Calculated properties

- a 5-layer stack of InSe in AbbA BccB CaaC BccB AbbA stacking, sites lettered from the bottom, anions in capitals: HSE06 on r2SCAN+rVV10 geometries (remark: not checked against measurements) top of the valence band at 0.09 of the distance from Γ to M referred to the vacuum level above -5.882 eV, wavefunction weight on layer 1 from the bottom at the valence band edge Ev 10 %, wavefunction weight on layer 2 from the bottom at the valence band edge Ev 25 %, wavefunction weight on layer 3 from the bottom at the valence band edge Ev 31 %, wavefunction weight on layer 4 from the bottom at the valence band edge Ev 25 %, wavefunction weight on layer 5 from the bottom at the valence band edge Ev 10 %